compound, space group, system, functional, remark, result
Sr₃SiO₅, P4/ncc, "point defect Mg(Sr) (6-fold site), substituted fraction x = 1/12", PBEsol, -, ΔE_sub 1.43 eV
InGa₂N₂As, Imm2, "point defect V(Ga)⁰ (next to 4 N), simulation box of 30 atoms", r2SCAN, -, "near-Fermi-level density of states (DOS, window half-width ≈ 0.4 eV) 0.158 states/eV per atom"
Sc₂IrPt, P4/mmm, "(110) slab, film thickness 6.8 Å", HISS, -, calculated energy gap 0.00 eV
Ag₂AlBSe₄, I-4, "(100) slab, film thickness 11.5 Å", HSE03, -, calculated Eg^dir 1.405 eV
HfRh₂Zn, P4/mmm, "point defect V(Hf)⁰, 32-site supercell, all Δμ = 0 relative to the elemental phases", HSE06, doubtful: it includes the strain energy of another functional's geometry, defect formation energy 4.24 eV
Ga₄Al₃As₇, C2, "point defect V(As)⁰ (site 4 of 4), simulation box of 56 atoms", r2SCAN, -, "avg. 1NN radial relaxation around the defect (+ outward, − inward) -0.283 Å; maximum atomic displacement in the host lattice 0.406 Å"
Ti₃Si, Pm-3n, "point defect V(Si)⁰, supercell of 32 atoms, under silicon-rich conditions", SevenNet-l3i5 (machine-learned potential), -, defect formation energy 3.96 eV
Hf₃RhCo₂Al₃, -, "(10-10) film, ~12 Å thick, indexed on the ordered crystal's axes, outermost Hf replaced by Ti", HISS, -, vacuum work function 3.94 eV
ordered Cs₁.₅K₀.₅S, P-4m2, "point defect Ba(Cs) (site 2 of 3), substituted fraction x = 1/12", MS0, doubtful, net spin magnetic moment per cell 0.111 μB; highest spin magnetic moment among all atomic sites 0.002 μB
ZrCoC, P-62m, "(10-10) surface, 20.6 Å film", r2SCAN+rVV10, -, "near-Fermi-level density of states (DOS, window half-width ≈ 0.2 eV) 0.259 states/eV per atom; spin polarisation in the vicinity of the Fermi level -18.46 %; highest spin magnetic moment among all atomic sites 1.589 μB"
Au₂CuIn₂Sn, R3m, "point defect Cu(Au)⁰ (next to 1 Cu, 4 In and 3 Sn), 24-site supercell, all Δμ = 0 relative to the elemental phases", SevenNet-0 (machine-learned potential), -, defect formation energy 0.57 eV
anticotunnite Li₂O, -, "point defect Re(Li) (3-fold site), with 12.5% rhenium", mTASK, "doubtful: the moment doesn't fit the electron count, so bands are partly filled on this k-mesh", net spin magnetic moment per cell 1 μB; highest spin magnetic moment among all atomic sites 1.040 μB